PdCu₄In (Cmmm) | DFT-HSE06 | theoretical VBM–CBM gap: 0.00 eV
Sr₂ScAg₃ (P4/mmm) | mBEEF | volume per atom: 26.3 Å³/atom
HfTiGe₂O₈ (Cmmm) | DFT-r2SCAN (remark: without LO-TO splitting) | ω_max(Γ): 828 cm^-1
ordered BaS₀.₅Se₀.₅ (R3̄m), -1.6% [0001] uniaxial strain | LDA (VWN) | theoretical VBM–CBM gap: 1.89 eV
magnesium metasilicate (MgSiO₃) (C2/m) | DFT-r2SCAN | theoretical VBM–CBM gap: 5.47 eV [experiment: MgSiO3 (enstatite, Pbca): band gap = 8.8 eV (300 K, normal-incidence specular reflectance)]
Ti₃AgN (P6₃/mmc) | PET-OMat-S (machine-learned potential) | volume per atom: 14.4 Å³/atom
ordered Ga₀.₈Al₀.₂Sb (R3m) | r2SCAN+rVV10 (remark: doubtful: it includes the strain energy of another functional's geometry) | formation energy: -0.21 eV/atom
Sr₂Ag₃In (Cm) | DFT (LDA) | density of electronic states g(E) within roughly 0.4 eV on either side of the Fermi level: 0.554 states/eV per atom